Relaxed structures from a DFT study of a free-standing 0.67 nm thick (100) film of NbP (I41md); 4 atomic layers, with 2.6 O atoms/nm² adsorbed in an ordered layer on the top face

They can include metastable forms, forms that only their symmetry keeps from distorting, and reference structures, such as a clean host or a free molecule. Many lattices were held, and may come from another functional.

A film (8 Nb, 1 O and 8 P atoms), relaxed in PBEsol:
17
Lattice="3.3501 0 0 0 11.4742 0 0 0 20" pbc="T T F"
P 3.247 1.896 7.411
P 1.669 10.136 7.383
Nb 0.007 8.321 7.678
Nb 1.572 5.742 7.792
Nb 3.333 11.387 8.84
Nb 1.568 2.785 9.08
P 3.241 4.763 9.336
P 1.679 7.541 9.324
P 1.699 10.559 10.547
P 3.242 1.741 10.656
Nb 0.009 8.626 10.812
Nb 1.494 5.715 11.084
Nb 0.034 11.309 12.212
Nb 1.535 2.606 12.269
P 3.184 4.412 12.447
O 0.926 7.386 12.526
P 1.642 8.92 12.63

A film (8 Nb, 1 O and 8 P atoms), relaxed in PBEsol:
17
Lattice="3.3501 0 0 0 11.4742 0 0 0 20" pbc="T T F"
P 3.347 1.816 7.408
P 1.673 10.267 7.566
Nb 1.67 6.024 7.774
Nb 3.348 8.481 7.836
Nb 1.671 2.897 8.952
Nb 3.347 11.451 9.016
P 3.346 4.872 9.166
P 1.672 7.686 9.497
P 3.346 1.976 10.58
P 1.672 10.671 10.839
Nb 1.671 5.626 10.968
Nb 3.347 8.736 11.007
Nb 1.671 2.741 12.249
Nb 3.346 0.28 12.278
P 3.345 4.55 12.5
P 1.67 7.512 12.566
O 1.667 7.742 14.051

A film (8 Nb, 1 O and 8 P atoms), relaxed in PBEsol:
17
Lattice="3.3501 0 0 0 11.4742 0 0 0 20" pbc="T T F"
P 3.348 1.771 7.487
P 1.671 10.166 7.574
Nb 1.673 5.903 7.761
Nb 3.346 8.368 7.784
Nb 1.672 2.845 9.032
Nb 3.346 11.354 9.032
P 3.347 4.811 9.2
P 1.671 7.608 9.447
P 3.345 1.895 10.637
P 1.671 10.489 10.813
Nb 1.671 5.594 11.013
Nb 3.346 8.523 11.074
Nb 3.344 0.135 12.264
Nb 1.67 2.632 12.439
P 3.345 4.504 12.514
P 1.671 7.441 12.611
O 3.342 1.639 13.535

A film (8 Nb, 1 O and 8 P atoms), relaxed in PBEsol:
17
Lattice="3.3501 0 0 0 11.4742 0 0 0 20" pbc="T T F"
P 0.049 1.952 7.441
P 1.72 10.409 7.527
Nb 1.722 6.14 7.711
Nb 0.045 8.607 7.718
Nb 0.044 0.077 9.016
Nb 1.722 3.022 8.997
P 0.047 4.998 9.106
P 1.72 7.857 9.381
P 0.045 2.078 10.598
P 1.718 10.754 10.844
Nb 1.72 5.845 10.922
Nb 0.044 8.739 11.036
Nb 0.043 0.403 12.275
Nb 1.72 2.81 12.328
P 0.045 4.74 12.263
P 1.719 7.678 12.572
O 0.045 3.832 13.607

A film (8 Nb, 1 O and 8 P atoms), relaxed in PBEsol:
17
Lattice="3.3501 0 0 0 11.4742 0 0 0 20" pbc="T T F"
P 3.345 1.844 7.416
P 1.67 10.264 7.559
Nb 1.67 5.987 7.694
Nb 3.345 8.466 7.727
Nb 1.67 2.94 8.938
Nb 3.345 11.458 9.013
P 3.345 4.923 9.15
P 1.67 7.684 9.385
P 3.345 2.016 10.566
P 1.67 10.586 10.792
Nb 1.67 5.71 10.967
Nb 3.345 8.612 11.003
Nb 3.345 0.375 12.319
Nb 1.67 2.719 12.261
P 3.345 4.563 12.467
P 1.67 7.558 12.569
O 1.67 0.928 13.404

A film (8 Nb, 1 O and 8 P atoms, net moment 0.4 μB), relaxed in r2SCAN:
17
Lattice="3.3501 0 0 0 11.4742 0 0 0 20" pbc="T T F"
P 3.345 1.86 7.374
P 1.67 10.277 7.502
Nb 1.67 5.973 7.666
Nb 3.345 8.473 7.691
Nb 1.67 2.922 8.928
Nb 3.345 0 8.976
P 3.345 4.91 9.146
P 1.67 7.674 9.363
P 3.345 2 10.585
P 1.67 10.592 10.8
Nb 1.67 5.72 10.998
Nb 3.345 8.611 11.004
Nb 1.67 2.716 12.287
Nb 3.345 0.366 12.352
P 3.345 4.567 12.523
P 1.67 7.581 12.589
O 1.67 0.92 13.445
